| Crystal | Functional | Remark | Result |
|---|---|---|---|
| a-Zr<sub>0.8</sub>Ti<sub>0.2</sub>O<sub>1.45</sub>N<sub>0.36</sub> on top of 4H-SiC | r²SCAN with hybrid band edges | a learned potential made the glass; this method failed a lab check: barrier for electrons | electron barrier height -0.274 eV |
| I4/mcm Zr2Ni(110) on Fm-3m LiBr(100) | r²SCAN+rVV10 with HSE06 band edges | this method failed a lab check: a barrier's change between two metals on one substrate | electron barrier height 2.15 eV; hole barrier height 3.98 eV |
| ML GaSe supported on VSe<sub>2</sub> | r²SCAN+rVV10 with HSE06 band edges | this method failed a lab check: a barrier's change between two contacts, against spectra | electron barrier height 1.739 eV; hole barrier height 1.249 eV |
| BaSi/ZnTe(001) Schottky contact | r²SCAN with HSE06 band edges | this method failed its lab check | electron barrier height 0.63 eV; hole barrier height 1.33 eV |
| MoP/β-Ga<sub>2</sub>O<sub>3</sub>(100) Schottky contact | r²SCAN with HSE06 band edges | this method failed its lab check | electron barrier height 1.30 eV; hole barrier height 2.88 eV |
| monolayer PdSe2 on Zn(10-10) | r²SCAN+rVV10 with HSE06 band edges | this method failed a lab check: a barrier's change between two contacts, against spectra | electron barrier height 0.802 eV; hole barrier height 1.443 eV |
| ErGa<sub>3</sub>/AlGaN<sub>2</sub>(000-1) Schottky contact | r²SCAN with HSE06 band edges | this method failed its lab check; 4f levels left out | electron barrier height 2.30 eV; hole barrier height 1.89 eV |
| Mo<sub>3</sub>Si(100)/BaTiF<sub>6</sub>(01-12) | r²SCAN+rVV10 with HSE06 band edges | this method failed a lab check: a barrier's change between two metals on one substrate | electron barrier height 0.64 eV; hole barrier height 6.00 eV |
| IrSn<sub>2</sub>/AlN(10-10) Schottky contact | r²SCAN with HSE06 band edges | this method failed its lab check | electron barrier height 2.64 eV; hole barrier height 2.97 eV |
| C2/m Ni3Sn4(001) on Pn-3m Cu2O(110) | r²SCAN+rVV10 with HSE06 band edges | this method failed a lab check: a barrier's change between two metals on one substrate | electron barrier height 0.93 eV; hole barrier height 1.03 eV |
| TiSi<sub>2</sub>(111) [Fddd]/monoclinic ZrO<sub>2</sub>(11-1) | r²SCAN+rVV10 with HSE06 band edges | this method failed a lab check: a barrier's change between two metals on one substrate | electron barrier height 0.99 eV; hole barrier height 4.21 eV |
| Ni2Si on GaAs(001) | r²SCAN with HSE06 band edges | this method failed a lab check: a barrier's change between two contacts on one III–V crystal; this method failed a lab check: a barrier's change between two nitrides or other such compounds on Si or Ge | electron barrier height 0.70 eV; hole barrier height 0.52 eV |